First-principles data

r2SCAN+rVV10 gives the etch step (*Ge)(*GeH)2GeH + HBr(g) → (*GeH)2GeHBr + *GeH (HBr breaking the Ge-Ge back bond) on Ge(110), with one H on each top Ge atom (1.36 nm² cell) a μ⊥(TS) − μ⊥(initial surface) per cell, positive toward the vacuum of -0.32 e Å, a Hirshfeld charge at the saddle point on the Br atom taking part in the reaction of -0.15 e, a Hirshfeld charge at the saddle point on the H atom taking part in the reaction of -0.03 e and a Δμ⊥ per cell (initial surface → adsorbed products, outward positive) of -0.16 e Å.